DFT results

transition-state theory on PBE0-D3(BJ) gives the gas-phase reaction SiH2(NEt2)2 + NH3 → SiH(NH2)(NEt2)2 + H2 (remark: not checked against measurements; the barrier from the reactants' complex may be much higher) a log10 of the rate per molecule in s⁻¹ at a co-reactant partial pressure of 100 Pa and 200 °C of -12.9, a log10 of the rate per molecule in s⁻¹ at a co-reactant partial pressure of 100 Pa and 300 °C of -10.4 and a log10 of the rate per molecule in s⁻¹ at a co-reactant partial pressure of 100 Pa and 400 °C of -8.6.
B2GP-PLYP-D3(BJ)//ωB97X-D3(BJ) gives dissociative ionization of gaseous OsOCl3 into OsCl3 + O⁺ + 2 e⁻ by electron impact (remark: not checked against measurements) a thermodynamic threshold (T = 0 K) of 19.07 eV.
LAK + Landauer transport predicts that interstitial-C-containing asymmetric Σ27 GB in bcc Mo, planes (1 -4 1)/(-11 -4 5), misorientation angle 35.4° (MLIP stability rank 14/67 (rank 1 most stable), solute coverage 0.79 atoms/nm²) (remark: the same calculation in r2SCAN missed its lab check on pure metals' clean boundaries) has an impurity-induced excess boundary resistance (resistance × area) of 0.017 fΩ m², a specific resistance of 1.01 fΩ m², a mean electron reflectance with the (1 -4 1) grain as the incident side of 54.8 %, a mean electron reflectance with the (-11 -4 5) grain as the incident side of 53.9 % and an area-normalised Landauer conductance, G/A of 0.5365 ×10¹⁵ S/m².
r²SCAN predicts that H(i) migration in GaAs (path: the lowest for long-range travel, charge -1) (remark: this method missed its lab check) has a migration energy E_m at ΔV/V_0 = -1.5% (hydrostatic) of 0.946 eV, a migration energy E_m at ΔV/V_0 = +1.5% (hydrostatic) of 0.943 eV, a diffusion barrier with -2% equibiaxial strain applied in the (001) plane (most favourable orientation) of 0.818 eV, a diffusion barrier with +2% equibiaxial strain applied in the (001) plane (most favourable orientation) of 0.703 eV, a migration energy at -1% strain under uniaxial stress along [110], most favorable orientation of 0.921 eV and a migration energy at +1% strain under uniaxial stress along [110], most favorable orientation of 0.809 eV.
transition-state theory on optB88-vdW//r2SCAN+rVV10 gives HfI4 adsorbed on a full inhibitor layer of bis(dimethylamino)dimethylsilane (bound by SiMe2(NMe2)2 → SiC4H12N* + C2H6N*; 1.3 per nm²), less one molecule per cell, on pristine W(110) (1.48 nm² surface unit cell) (remark: not checked against measurements; with estimated vibrations) an activation energy for molecular desorption from the Arrhenius equation at 250 °C of 3.73 eV, a log10(k_des/s⁻¹) for molecular desorption at 150 °C of -25.7, a log10(k_des/s⁻¹) for molecular desorption at 250 °C of -17.2 and a log10(k_des/s⁻¹) for molecular desorption at 350 °C of -11.4.
harmonic transition-state theory on r2SCAN+rVV10//rev-vdW-DF2 predicts that splitting of Ti(NH)I4* into TiI4* + NH* on the mixed nitrogen/titanium-terminated TiN(100) surface (remark: the same calculation in rev-vdW-DF2 missed its lab check on barriers; the saddle has no imaginary mode on a rigid slab) has a lg(k_fwd/s⁻¹) at 200 °C of -11.6, a lg(k_fwd/s⁻¹) at 300 °C of -7.5 and a lg(k_fwd/s⁻¹) at 400 °C of -4.6.
ωB97X-D3(BJ) gives the gas-phase ligand exchange Ru(EtCp)(dmpd) + Al(CH3)3 → Ru(EtCp)(CH3) + Al(dmpd)(CH3)2 (dmpd: 2,4-dimethylpentadienyl) a singlet TS entropy with respect to the isolated reactants (step 1 of 2, 298 K, 1 bar) of -191.6 J/(mol K) and a ΔZPE‡ relative to separated reactants (singlet path, step 1 of 2) of 1.7 kJ/mol.
r²SCAN gives Ga incorporated on the Ni sublattice in NiSi (space group Pnma, #62) (remark: not checked against measurements) a heat of solution of gallium (references: bulk Ga and bulk Ni) of 2.76 eV.